First-principles data

- Fr2NaLiS2 (space group P-4m2): SOGGA11-X calculated minimum direct energy gap 5.004 eV
- Ca2GeO4 (space group I4/mmm), at 16 GPa: HSE06 hybrid DFT calculated minimum direct energy gap 6.675 eV, Voigt–Reuss–Hill shear modulus 116.6 GPa, E_Hill 298.1 GPa, c11 383.5 GPa, c12 113.9 GPa, c13 151.7 GPa
- C29H23OP (space group Cc, monoclinic), P = 0.5 GPa: HSE06+D3(BJ) (remark: doubtful: the cell isn't fully relaxed) calculated band gap 4.51 eV
- CeCoNiAs2 (space group P4/nmm, tetragonal), uniaxial strain ε = -2.4% along [110]: GGA-PBEsol mean atomic volume 15.5 Å3/atom
- Ag2HgSiS2Te2 (space group C2, monoclinic): GGA-PBEsol average electron effective mass 0.09 m₀
- Na3Ag3Sb2 (space group R-3m): MACE-MPA-0 (machine-learned potential) formation energy per atom -0.28 eV atom⁻¹
- Fe2MnPd (space group Fm-3m, cubic), P = 20 GPa: GGA-PBEsol (remark: doubtful) total magnetic moment per atom 1.71 Bohr magnetons per atom
- Cu8Ga (space group I4/mmm): PET-OMat-S (machine-learned potential) mean atomic volume 12.1 Å3/atom